First-principles data

a free-standing (110) film of 6 cation layers cut from rutile (P42/mnm) GeO2, 2×1 cell, bare, doped with 2 La for Ge and 1 O vacancy per 36 Å² cell, dopants in the middle layers by one-shot HSE06 on r2SCAN+rVV10 orbitals and geometries (remark: not checked against measurements) => solution energy (taking up hexagonal La2O3 and giving off rutile GeO2) 0.286 eV per La
amorphous In-Zn-O with In:Zn = 1:3, In atom (bonded to 5 O; 3.80 Å from the defect) at interstitial H (charge -1; as H on metal; nearest metals Zn at 1.6 Å, Zn at 2.4 Å, Zn at 2.4 Å, Zn at 2.7 Å and Zn at 3.2 Å) by r²SCAN (remark: not checked against measurements; a learned potential made the glass; usually not the lowest form at this charge; includes a lasting rearrangement of the glass; without the cell's charged background, about 0.2 eV higher per unit of positive charge; with the core hole its sign may differ) => initial-state In 1s binding-energy shift (relative to its element's mean in the defect-free film) -0.13 eV, initial-state In 1s binding-energy shift (relative to the same atom without the defect) -0.29 eV
zirconium silicate in I4₁/amd, P–Y defect pair (P(Si)–Y(Zr)), charge +1, spin 1/2, about Cs symmetry, nucleus: P with 4 O at 1.53 to 1.54 Å, part of the defect, 5.29 Å from the atom with the most spin by PBEsol on HSE06 geometries (remark: the isotropic part lacks core polarization; in a test radical the isotropic part was over 25% off the all-electron value) => isotropic ³¹P hyperfine coupling a -0.23 MHz, axial ³¹P hyperfine coupling b (A∥ = a + 2b) 0.09 MHz
bare GaAs(110), surface As atom (bonded to 3 Ga, and to Hf of the adsorbate; 0.1 Å below the adsorbate-free surface's top heavy atom) beside intact adsorbed Hf(NMe2)4, coverage 0.74 per nm² by r2SCAN on r2SCAN+rVV10 geometries => Bader charge of As (ground state) -0.93 e, Bader charge of As (with the core hole, counting its charge) -0.89 e